Simulation summary

ωB97X-D3(BJ) predicts that the gas-phase protolysis InCp + PH3 → In(PH2) + CpH has a r(In–C) of the reacting bond in the first reactant of 2.59 Å, a BO_Mayer(In–C) of the reacting bond in reactant 1 of 1.35, an In Hirshfeld charge (first reactant) of 0.23 e, a R_H–P (reacting bond in reactant 2) of 1.42 Å and a Mayer bond order (MBO) of the reactive H–P bond in the second reactant of 0.98.